First-principles data

Ca1 Cu1 Ga1 Pd1 (No. 160) by r2SCAN -> formation energy -0.52 eV/atom
Al1 C2 Ga3 O2 (No. 42) by SCAN+rVV10 -> formation energy -0.91 eV/atom
Al1 C2 Mo1 Ti2 (No. 186) by PBEsol -> formation energy -0.71 eV/atom
Al2 Pd1 Zr1 (No. 63) by r2SCAN -> formation energy -0.77 eV/atom
Ag2 La1 Sn2 Sr1 (No. 164) by SevenNet-l3i5 (machine-learned potential) -> formation energy -0.58 eV/atom
La2 Pt1 Si3 (No. 44) by LDA (remark: doubtful: it includes the strain energy of another functional's geometry) -> formation energy -0.98 eV/atom
Mg1 Se4 Te1 Zn4 (No. 8) by r2SCAN -> formation energy -0.90 eV/atom
Bi4 Ge1 S1 Te6 (No. 164) by r2SCAN+rVV10 -> formation energy -0.26 eV/atom
CsCu4P3 (R-3m) by LDA -> formation energy -0.06 eV/atom
Co1 La1 Si3 (No. 107) by PET-OMat-S (machine-learned potential) -> formation energy -0.68 eV/atom
Cs1 Ir3 O6 Rb2 (No. 8) by HSE06 -> formation energy -0.86 eV/atom
Mg2 Na2 O7 Si2 (No. 162) by LDA (remark: doubtful: it includes the strain energy of another functional's geometry) -> formation energy -2.96 eV/atom
S1 Te2 Ti1 (No. 11) by r2SCAN+D3(BJ) -> formation energy -0.79 eV/atom
Br3 Cs2 F1 H2 (No. 42) by optB88-vdW -> formation energy -1.76 eV/atom
O4 Sb1 Ta1 (No. 88) by r2SCAN+D3(BJ) (remark: doubtful: it includes the strain energy of another functional's geometry) -> formation energy -2.24 eV/atom
Ru1 V4 W1 (No. 123) by MACE-MPA-0 (machine-learned potential) -> formation energy -0.21 eV/atom